| formula | space group | theory | energy separation between the spin-up and spin-down valence band maxima [eV] | CBM offset between the two spin channels [eV] |
|---|---|---|---|---|
| InCrF<sub>4</sub> | C2/m, No. 12 | r2SCAN+U+rVV10 | 0.14 | 0.63 |
| EuVO2(SeO3)2 | P-1 | DFT (r2SCAN) | 0.17 | 2.31 |
| V<sub>5</sub>O<sub>12</sub> | P2<sub>1</sub>/c, No. 14 | r2SCAN+U | 1.29 | 0.09 |
| V<sub>2</sub>O<sub>3</sub>F | Imma, No. 74 | r2SCAN+U | 1.92 | 1.23 |
| C<sub>24</sub>H<sub>22</sub>CuN<sub>4</sub>O<sub>10</sub>S<sub>2</sub> | P-1, No. 2 | r2SCAN+rVV10 | 0.32 | 0.63 |
| CsGdW<sub>2</sub>O<sub>8</sub> | P-3m1, No. 164 | DFT (r2SCAN) | 0.00 | 0.20 |
| K<sub>3</sub>ThU<sub>2</sub>O<sub>9</sub> | P3m1, No. 156 | r2SCAN+U | 0.96 | 0.03 |
| MgCr<sub>2</sub>O<sub>6</sub> | Amm2, No. 38 | r2SCAN+U | 0.37 | 0.57 |